DFT (LDA) predicts that PtIrW2 in No. 25 ((1+1) SL) (remark: doubtful: it includes the strain energy of another functional's geometry) has a formation energy of -0.3 eV per atom. TM predicts that AlB2-type HfB2 in No. 191 has a formation energy of -1.1 eV per atom. In the lab, it shows a formation enthalpy of -336.2 kJ/mol (hexagonal). DFT-r2SCAN predicts that Hf2CoIrNi2Si6 in R3m (1 + 1 superlattice) has a formation energy of -0.6 eV per atom. DFT-PBEsol gives InAgS2 in No. 160 a formation energy of -0.3 eV per atom. SevenNet-l3i5 (machine-learned potential) gives Sn4K4As2SbP in No. 8 a formation energy of -0.4 eV per atom. DFT-PBEsol gives AsTeS2 in P1 a formation energy of 0.0 eV per atom. optB88-vdW predicts that Rb4ZnCdPbSn in Cm (remark: doubtful: it includes the strain energy of another functional's geometry) has a formation energy of -0.3 eV per atom. DFT-r2SCAN gives ZnTi2N in No. 166 a formation energy of -1.2 eV per atom. DFT-r2SCAN predicts that Co2Pt4WMo in No. 38 ((1+1) SL) (remark: doubtful: it includes the strain energy of another functional's geometry) has a formation energy of -0.1 eV per atom. DFT-r2SCAN gives Ga4Co2Mg2SrBa in No. 123 ((2+2) SL) a formation energy of -0.2 eV per atom. DFT (LDA) gives ZrRhPdAg in Pmmm (remark: doubtful: it includes the strain energy of another functional's geometry) a formation energy of -0.6 eV per atom. DFT-r2SCAN gives Co2HfSi2 in I4/mmm a formation energy of -0.7 eV per atom. DFT-HSE06 predicts that SnCoMn2 in No. 216 (remark: doubtful: it includes the strain energy of another functional's geometry) has a formation energy of 0.2 eV per atom. PET-OMat-S (machine-learned potential) predicts that RhW in No. 51 has a formation energy of -0.2 eV per atom. DFT-r2SCAN predicts that Ni4Fe in No. 87 (remark: doubtful: it includes the strain energy of another functional's geometry) has a formation energy of -0.1 eV per atom. DFT-HSE06 predicts that Sn2AuCuCa in No. 13 ((2+2) SL) has a formation energy of -0.4 eV per atom. DFT-r2SCAN gives CoRuHfSc in No. 99 a formation energy of -0.6 eV per atom. DFT-PBEsol predicts that RhCsS2 in No. 166 has a formation energy of -0.8 eV per atom. DFT-r2SCAN predicts that PtNiYB2C in No. 65 ((2+2) SL) has a formation energy of -0.7 eV per atom. MACE-MPA-0 (machine-learned potential) gives Ir2Ta3Zr3 in No. 155 a formation energy of -0.3 eV per atom. SevenNet-0 (machine-learned potential) gives InCuTb2C in No. 123 a formation energy of -0.3 eV per atom. DFT-r2SCAN predicts that Sr4CuAuBi2 in P4/nmm (2 + 2 superlattice) has a formation energy of -0.8 eV per atom. RPA@r2SCAN predicts that AlFe3Si2 in No. 123 has a formation energy of -0.3 eV per atom. DFT-r2SCAN predicts that GaHf4Ge in No. 125 ((1+1) SL) has a formation energy of -0.6 eV per atom. DFT-r2SCAN predicts that CoIr3 in No. 139 (remark: doubtful: it includes the strain energy of another functional's geometry) has a formation energy of 0.0 eV per atom. r2SCAN+rVV10 gives Zr3Pb in P63/mmc (remark: doubtful: it includes the strain energy of another functional's geometry) a formation energy of -0.2 eV per atom. DFT-r2SCAN gives Bi2Cd2SrBaH2 in No. 99 ((1+1) SL) a formation energy of -0.6 eV per atom. PET-OMat-S (machine-learned potential) gives PtPdSi in No. 129 ((1+1) SL) a formation energy of -0.7 eV per atom. PET-OMAD-S (machine-learned potential) predicts that AuAgCa4N2 in No. 12 ((2+2) SL) has a formation energy of -0.8 eV per atom. DFT-PBEsol gives Ni2Rh4Sc2BC in No. 123 ((1+1) SL) a formation energy of -0.6 eV per atom. DFT-PBEsol predicts that PbSnW6 in No. 210 ((2+2) SL) has a formation energy of 0.5 eV per atom. SevenNet-l3i5 (machine-learned potential) gives LaTeO in No. 64 a formation energy of -2.5 eV per atom.